Computed values

[HSE] YPt₂B₂C (yttrium platinum borocarbide) [I4/mmm, No. 139], ε_[001] = -1%, uniaxial: density of states within about 0.2 eV of the Fermi level = 0.279 states/eV per atom, energy relative to the unstrained cell = 1.348 meV/atom, uniaxial stress, positive in tension = -3.528 GPa
[PET-OMat-S (machine-learned potential)] RuCaC [P4/nmm, No. 129]: volume = 19.1 Å³/atom
[PET-MAD-S 1.6 (machine-learned potential)] SnCd₃Se₂Te₂ [R3m, No. 160] (remark: without LO-TO splitting): highest zone-center phonon frequency = 151 cm-1
[GGA-PBEsol] In2CF2 [P-3m1]: lowest optical phonon at the zone centre (negative if imaginary) = 112.1 cm⁻¹
[HSE] Sn₂Pd₆Sc [P6̄2m, No. 189]: density of states within about 0.2 eV of the Fermi level = 0.188 states/eV per atom
[PET-MAD-S 1.6 (machine-learned potential)] AlGa₂InSb₄ [P4̄2m, No. 111]: bulk modulus = 46 GPa
[HSE] AgGaSe2O8 [C2/m], +2.4% uniaxial strain along [001]: mean electron effective mass = 0.43 m_e
[HISS] Ag₂Mg₂Sr [I4/mmm, No. 139]: bulk modulus = 38 GPa
[r²SCAN] CuNa₅N₂ [I4/mmm, No. 139], at 4 GPa: lattice constant a = 6.430 Å, lattice constant c = 7.993 Å, density = 2.075 g/cm³, mean distance to the nearest neighbour = 2.095 Å, shortest distance from Na to its first shell of neighbours = 2.176 Å, longest distance from Na to its first shell of neighbours = 2.280 Å
[GGA-PBEsol] LaCuOS (lanthanum copper oxysulfide) [P4/nmm, No. 129]: lowest optical phonon at the zone centre (negative if imaginary) = 68.37 cm⁻¹, mean electronic relative permittivity = 7.663, long-wavelength refractive index (mean over directions) = 2.768
[TM] C26H18N4Ni [Cmc21], at 4.5 GPa: mean electron effective mass = 2.04 m_e
[optB86b-vdW] NiCe [Pm3̄m, No. 221]: volume = 19.3 Å³/atom
[DSH] GaBN₂ [P3m1, No. 156], (0001) plane strained biaxially by +2%: calculated band gap = 5.20 eV
[DFT-LDA] La3Ni2O6 [I4/mmm]: density of states within about 0.4 eV of the Fermi level = 0.630 states/eV per atom
[AM05] higher manganese silicide Mn₄Si₇, ε_[001] = +1.6%, uniaxial: hole mass (harmonic mean over directions) = 1.940 m_e
[HSE] NbGaBa₂O₆ [P4/mmm, No. 123], ε_[100] = -0.8%, uniaxial (remark: doubtful): hole mass (harmonic mean over directions) = 1.424 m_e
[OFR2] RhZrAs [P4/nmm, No. 129]: density of states within about 0.2 eV of the Fermi level = 0.775 states/eV per atom
[GGA-PBEsol] IrCdCsCl₆ [P312, No. 149], fixed CsMgIrCl₆ cell (remark: doubtful): mean electron effective mass = 1.87 m_e
[r²SCAN] PbFe₇ [I4/mmm, No. 139]: net magnetic moment = 2.33 μB/atom
[r²SCAN] AlGa₇As₂Sb₆ [Pm, No. 6]: shortest distance from Sb to its first shell of neighbours = 2.606 Å, longest distance from Sb to its first shell of neighbours = 2.677 Å
[DD-RSH-CAM] C₁₀H₂F₄O₂S [P1̄, No. 2], at 1 GPa: calculated smallest direct gap = 6.194 eV
[r²SCAN] CaMn2O5 [Pmmn], +3% uniaxial strain along [001]: lattice constant a = 3.722 Å, lattice constant b = 11.55 Å, lattice constant c = 3.912 Å, density = 4.541 g/cm³, mean distance to the nearest neighbour = 1.884 Å, shortest distance from O to its first shell of neighbours = 1.748 Å
[MS-B86bl] TaSr₂O₄ [I4/mmm, No. 139], ε_[100] = +1.5%, uniaxial: volume = 15.1 Å³/atom
[DFT-LDA] Sn₂CdS₃ [Cmcm, No. 63] (remark: doubtful: it includes the strain energy of another functional's geometry): energy relative to the I4/mmm order = -4.740 meV/atom